Calculated properties

Au3AgIn5 (I-4m2, tetragonal), (100)-oriented surface, 4.6 Å film by HSE06 hybrid DFT (remark: doubtful) => work function 4.22 eV
BeZn3SeTe3 (Cm, monoclinic) by SG4 => electron effective mass m* 0.15 m0
HfGe3O8 (C2/m, monoclinic), Si on the Ge site (SiGe) (site 2 of 2), 1 in 9 by r2SCAN+D3(BJ) => ΔE_sub -2.93 eV
TiTa6Nb2 (P-3m1, trigonal) by MACE-MPA-0 (machine-learned potential) => bulk elastic modulus 172 GPa
SrGd2O4 (Fd-3m, cubic), Pb on the Sr site (PbSr), 1 in 4 by PET-OMat-S+D3(BJ) (machine-learned potential) => ΔE_sub 3.81 eV
thortveitite-type In2Ge2O7 (C2/m, monoclinic), Li on the Ge site (LiGe), 1 in 6 by HSE06 hybrid DFT => calculated maximum bandgap in the neighbourhood of the Fermi energy 1.390 eV, calculated HOMO-LUMO energy gap ΔEHL 1.390 eV, net spin magnetisation per cell 3 μ_B, largest local magnetic moment (spin contribution) 0.854 μ_B [observed: undoped In2Ge2O7 (C2/m): band gap = 4.43 eV]
Ti4RuAlN2 (P-6m2, hexagonal), Ir on the Ru site (IrRu), 1 in 4 by MS0 (remark: doubtful: it includes the strain energy of another functional's geometry) => ΔE_sub -0.71 eV
Gd12AsO17 (P31m, trigonal) by r2SCAN meta-GGA => largest local magnetic moment (spin contribution) 6.952 μ_B
TaPd9Sb2 (P4/mmm, tetragonal), neutral Ta antisite on the Pd site (TaPd) (site 4 of 4), 24-atom cell, from the pure elements by r2SCAN meta-GGA => E_form 0.80 eV
RbKNa2Se2 (P4mm) by HSE06 hybrid DFT => electron effective mass m* 0.26 m0
Y6PtTe3S2 (C2/m) by HSE03 => electronic density of states near the Fermi level (within about 0.4 eV) 0.371 states/eV per atom
CrIr3 (Pmmn, orthorhombic) by r2SCAN meta-GGA => electronic density of states near the Fermi level (within about 0.2 eV) 0.874 states/eV per atom